Simulation summary

| crystal | symmetry | system | functional | remark | result |
|---|---|---|---|---|---|
| FrRbAg2Te2 | P-3m1 | [11-20], [1-100] shear strain component = +1.12% | DFT (PBEsol) | without LO-TO splitting | top optical phonon 140 cm⁻¹ |
| SrAuGe3 | I4mm | - | r2SCAN meta-GGA | - | density of states within about 0.2 eV of the Fermi level 0.232 states/eV per atom |
| Cu3Ti-type Cu3Sn | - | -0.8% (001) biaxial strain | DFT (PBEsol) | - | density of states within about 0.2 eV of the Fermi level 0.265 states/eV per atom; energy relative to the unstrained cell 0.948 meV/atom; mean in-plane stress, positive in tension -1.243 GPa |
| VFeF6 | R-3 | - | HSE06 hybrid DFT | - | lowest optical phonon at the zone centre (negative if imaginary) 84.23 cm⁻¹ |